* Y4SbO4I (C2/m): r2SCAN elastic shear modulus 39 GPa, modulus of elasticity in tension 100 GPa
* GaSi3N5 (Pm): PET-MAD, harmonic, on a structure that the potential relaxed and DFT didn't minimum optical mode frequency at Γ from a machine-learning force field (MLFF, imaginary modes negative) 48 cm-1, maximum phonon frequency at Γ from a machine-learned interatomic potential (no NAC) 1075 cm-1, MLIP-predicted frequency of the softest cell-doubling mode (negative for an unstable mode) 23 cm-1, most negative phonon frequency (MLIP, 0 if no imaginary modes) 0 cm-1, highest phonon frequency from a machine-learned interatomic potential 1103 cm-1, mean phonon frequency ⟨ω⟩ (MLIP) 564 cm-1
* Ca3Hf2Ge (Pm): r2SCAN (remark: the magnetic order is undecided) total magnetic moment per atom 0.00 μ_B/atom
* YMgFe2 (Pmma): r2SCAN total magnetic moment per atom 0.00 μ_B/atom
* Ca3CoO4 (Pmmm): r2SCAN maximum on-site magnetic moment 0.83 μ_B, magnetic polarization J 0.00 T, ferromagnetic stabilization energy relative to the lowest competing magnetic order -102 meV per magnetic atom
* Pa2GeS (P4/mmm): r2SCAN energy above the lowest-energy combination of other phases 18 meV/atom, total density of states (TDOS) at EF 0.83 per eV per atom
* InAl2BS6 (P31): r2SCAN volume per atom 20.4 Å^3/atom
* Ba4Zn3Fe2Si3O16 (P21): r2SCAN volume per atom 14.8 Å^3/atom
* Ti2Co3CuGa2 (P42/mcm): PBEsol maximum on-site magnetic moment 0.86 μ_B, magnetic polarization J 0.22 T, magnitude of the spin polarisation P at the Fermi energy 27 %, ferromagnetic stabilization energy relative to the lowest competing magnetic order 8 meV per magnetic atom
* Bi2Fe2O5 (Ima2): r²SCAN+U+rVV10 heat of formation -1.32 eV per atom
* CaAlSi4N7(0001) slab (P63mc): r2SCAN (remark: may be polar) surface energy γ 1.81 J m⁻²
* NaCrSe2 (R-3m): r2SCAN ρ_calc 4.65 g/cm³, energy above the lowest-energy combination of other phases -97 meV/atom